t-ZrO2, P_O defect, 1-in-16 replacement / vdW-DF2 / total magnetic moment per cell: 1 μB / maximum atom-resolved spin moment: 0.441 μB
ZnCdAl4O8 [F-43m], neutral H interstitial, 28-atom cell / LDA (remark: doubtful) / total magnetic moment per cell: 0.000 μB / maximum atom-resolved spin moment: 0.000 μB
CsCaH3 [R-3m], Na substituting for Ca, under -1% of biaxial strain in the (111) plane (on the ordered crystal's own axes), 1 in 7 / AM05 / total magnetic moment per cell: 0.999 μB / maximum atom-resolved spin moment: 0.044 μB
rhombohedral TiBaO3, Fe_Ti defect, 1-in-7 replacement / AM05 / total magnetic moment per cell: 4 μB / maximum atom-resolved spin moment: 3.118 μB
WMo3S6Se2 [P3m1], P substituting for Se (next to 3 Mo), 16.7% P / PBE+D3(BJ) (remark: doubtful) / total magnetic moment per cell: 0.314 μB / maximum atom-resolved spin moment: 0.051 μB
MoWSe3Te [P3m1, trigonal], Ta_W defect, 1-in-4 replacement / r2SCAN+D3(BJ) (remark: doubtful: the moment doesn't fit the electron count, so bands are partly filled on this k-mesh) / total magnetic moment per cell: 0.625 μB / maximum atom-resolved spin moment: 0.101 μB
ordered AlAs0.75P0.25 [P-43m, cubic], neutral V_P defect, 32-atom simulation cell / r2SCAN / total magnetic moment per cell: 0.999 μB / maximum atom-resolved spin moment: 0.049 μB
ordered Sc2Se1.5Te1.5 [P1, triclinic], neutral V_Se defect (site 1 of 2), 30-atom simulation cell / PBEsol (remark: doubtful: the moment doesn't fit the electron count, so bands are partly filled on this k-mesh) / total magnetic moment per cell: 1.176 μB / maximum atom-resolved spin moment: 0.163 μB
ordered Hf0.75Zr0.25O2 [I-42m, tetragonal], Cu_Hf defect (site 1 of 2), 1-in-6 replacement / PBEsol / total magnetic moment per cell: 1 μB / maximum atom-resolved spin moment: 0.350 μB
Pt3PdS3Te [Pm, monoclinic], Fe_Pt defect (next to 2 S and 2 Te), 8.33% Fe doping / r2SCAN (remark: doubtful: the moment doesn't fit the electron count, so bands are partly filled on this k-mesh) / total magnetic moment per cell: 3.874 μB / maximum atom-resolved spin moment: 2.911 μB
gray selenium (Se), neutral H_i defect, 27-atom simulation cell / PBE+D3(BJ) (remark: doubtful) / total magnetic moment per cell: 0.333 μB / maximum atom-resolved spin moment: 0.026 μB
ordered In0.25Ga0.75Te [P3m1, trigonal], Cl_Te defect (site 4 of 4), 25% Cl doping, +2% biaxial strain in the (0001) plane / PBE+D3(BJ) (remark: doubtful) / total magnetic moment per cell: 0.248 μB / maximum atom-resolved spin moment: 0.050 μB
cubic BAs [F-43m, cubic], neutral As_i defect, 32-atom simulation cell / PBEsol (remark: doubtful: the moment doesn't fit the electron count, so bands are partly filled on this k-mesh) / total magnetic moment per cell: 0.823 μB / maximum atom-resolved spin moment: 0.132 μB
SnPtS4 [P-3m1], As substituting for S (next to 3 Pt), 1 in 16 / r2SCAN+D3(BJ) / total magnetic moment per cell: 0.938 μB / maximum atom-resolved spin moment: 0.175 μB
AlGaB4N6 [Pm], neutral B vacancy (site 3 of 4), 24-atom cell / PBEsol / total magnetic moment per cell: 1.067 μB / maximum atom-resolved spin moment: 0.288 μB
LiF [Fm-3m], neutral F vacancy, 32-atom cell / r2SCAN+rVV10 / total magnetic moment per cell: 1 μB / maximum atom-resolved spin moment: 0.017 μB
Ge2Si5 [Cm, monoclinic], neutral V_Ge defect (site 3 of 4), 42-atom simulation cell / RPBE / total magnetic moment per cell: 0.041 μB / maximum atom-resolved spin moment: 0.004 μB
Bi2Sb2S3Te3, Pb substituting for Sb (6-fold site) in a sheet, 1 in 4 / PBE (remark: doubtful) / total magnetic moment per cell: 0.493 μB / maximum atom-resolved spin moment: 0.034 μB
ordered Hf0.5Zr0.5O2 [Cmmm, orthorhombic], Cu_Zr defect, 1-in-4 replacement / PBEsol (remark: doubtful: the moment doesn't fit the electron count, so bands are partly filled on this k-mesh) / total magnetic moment per cell: 0.843 μB / maximum atom-resolved spin moment: 0.314 μB
Al2Ga3InP6 [R3, rhombohedral], neutral Ga_P defect (site 3 of 4), 24-atom simulation cell / r2SCAN+rVV10 (remark: doubtful) / total magnetic moment per cell: 0.218 μB / maximum atom-resolved spin moment: 0.035 μB
ZrTiP2Cl2, Ga substituting for Ti in a sheet, 1 in 6 / LDA / total magnetic moment per cell: 1 μB / maximum atom-resolved spin moment: 0.260 μB
GaInPSb [R3m, rhombohedral], neutral V_Ga defect, biaxially strained by -0.75% in the (0001) plane (ordered-cell indices), supercell of 28 atoms / revTPSS (remark: doubtful) / total magnetic moment per cell: 0.000 μB / maximum atom-resolved spin moment: 0.000 μB
loellingite FeAs2, Co_Fe defect, 1-in-8 replacement / PBEsol / total magnetic moment per cell: 0.969 μB / maximum atom-resolved spin moment: 0.436 μB
Si [C2/m, monoclinic], neutral V_Si defect (site 3 of 4), 48-atom simulation cell / SCC-DFTB (tight binding) / total magnetic moment per cell: 0.000 μB / maximum atom-resolved spin moment: 0.000 μB